Calculated properties

reaction H2* → 2 H* on Al-terminated RuAl(100) precovered with 3.7 N(CH3)2 per nm², 1.07 nm² surface supercell by harmonic transition-state theory on rev-vdW-DF2 (remark: this method missed its lab check on clean surfaces' barriers; the layer has a lower arrangement that the search missed; counts from the reactant's rearranged layer) -> log10(k$_{rev}$/s⁻¹) at 300 °C, per site at unit coverages 1.3, base-10 logarithm of the reaction probability per incident gas molecule at 300 °C, if not blocked by the layer -9.4
the reaction Si3H8* → SiH3SiH2SiH2* + H* on Si-terminated NiSi2(111) precovered with 1.7 PF3 per nm², 1.15 nm² cell by harmonic transition-state theory on RPBE//rev-vdW-DF2 (remark: an adsorbed state may be short-lived; only an estimate, as no saddle converged) -> log10(k$_{rev}$/s⁻¹) at 300 °C, per site at unit coverages -0.6
formation of Mo(PF$_3$)$_2$* and NH$_3$* from Mo(NH$_3$)(PF$_3$)$_2$* on the Mo/N-terminated (001) facet of β-phase Mo$_2$N by harmonic transition-state theory on optB88-vdW//rev-vdW-DF2 (remark: the same calculation in rev-vdW-DF2 missed its lab check on barriers; the program warned about an electronic state) -> log10(k$_{rev}$/s⁻¹) at 300 °C, per site at unit coverages 5.5
the reaction Ru(cymene)* + O* → Ru(cyclo[C(CH(CH3)2)CHCHC(CH2)CHCH])* + OH* on Ru(0001), cymene: p-cymene by harmonic transition-state theory on RPBE//rev-vdW-DF2 (remark: an adsorbate's ring lies on the surface, and has nearly left its metal; no saddle, and the path may rise further) -> log10(k$_{rev}$/s⁻¹) at 300 °C, per site at unit coverages 11.2
fluorine transfer from adsorbed SiF2I2 to the Si-terminated HfSi(210) surface (b < c < a setting) to form adsorbed SiFI2 by harmonic transition-state theory on rev-vdW-DF2 (remark: this method missed its lab check on barriers; it probably has a faster way to split) -> log10(k$_{rev}$/s⁻¹) at 300 °C, per site at unit coverages -2.2, log10 of the reactive sticking coefficient at 300 °C 0.0
reaction Hf(CH3OH)(MeCp)2N* → Hf(MeCp)2N* + CH3OH* on Hf/N-terminated HfN(100) by harmonic transition-state theory on rev-vdW-DF2 (remark: this method missed its lab check on barriers; an adsorbate's ring lies on the surface, and has nearly left its metal) -> log10(k$_{rev}$/s⁻¹) at 300 °C, per site at unit coverages 6.9
reaction SiH$_2$I$_2$* → SiH$_2$I* + I* on Si-terminated NbSi$_2$(10-12) precovered with 3.9 N(CH$_3$)$_2$ per nm², 1.53 nm² surface supercell by harmonic transition-state theory on rev-vdW-DF2 (remark: this method missed its lab check on clean surfaces' barriers; the layer rearranges into a higher form than its reference, and a lower one may exist; only an estimate, as no saddle converged) -> log10(k$_{rev}$/s⁻¹) at 300 °C, per site at unit coverages -3.7
O$_2$* dissociation to 2 O* on Cp/Ir(111) at 1.9 Cp/nm², 1.61 nm² surface supercell by harmonic transition-state theory on optB88-vdW//rev-vdW-DF2 (remark: the same calculation in rev-vdW-DF2 missed its lab check on clean surfaces' barriers; the layer has a lower arrangement that the search missed) -> log10(k$_{rev}$/s⁻¹) at 300 °C, per site at unit coverages -6.4
elementary step SiH$_3$Cl* → SiH$_3$* + Cl* on the EtCp-precovered (3.4 per nm²) Si-terminated CoSi$_2$(111) surface, 1.49 nm² surface supercell by harmonic transition-state theory on RPBE//rev-vdW-DF2 (remark: the layer rearranges into a lower form than its reference; the surface itself rearranges; the layer has a lower arrangement that the search missed; no saddle, and the path may rise further) -> log10(k$_{rev}$/s⁻¹) at 300 °C, per site at unit coverages -12.9
H$_2$O(ads) → OH(ads) + H(ads) on Mo(321) at a CH$_2$CHCH$_2$ precoverage of 2.7 nm⁻², 1.11 nm² surface supercell by harmonic transition-state theory on r2SCAN+rVV10//rev-vdW-DF2 (remark: the same calculation in rev-vdW-DF2 missed its lab check on clean surfaces' barriers) -> log10(k$_{rev}$/s⁻¹) at 300 °C, per site at unit coverages -4.8
the reaction Co(tmeda)Cl2* + Si* → Co(tmeda)Cl* + SiCl* on Co(0001), tmeda: tetramethylethylenediamine by harmonic transition-state theory on RPBE//rev-vdW-DF2 (remark: a pose with a barely broken bond is lower; close to its periodic image, so may depend on the cell's size; only an estimate, as no saddle converged; further bonds break past the saddle) -> log10(k$_{rev}$/s⁻¹) at 300 °C, per site at unit coverages 5.9
cleavage of one I atom from adsorbed SiBrI to form SiBr* and I* on the Sc/Si termination of ScSi(010) (axes chosen so that c < a < b) by harmonic transition-state theory on r2SCAN+rVV10//rev-vdW-DF2 (remark: the same calculation in rev-vdW-DF2 missed its lab check on barriers; an adsorbate has partly split; no saddle was found on the path; further bonds break past the saddle) -> log10(k$_{rev}$/s⁻¹) at 300 °C, per site at unit coverages -3.7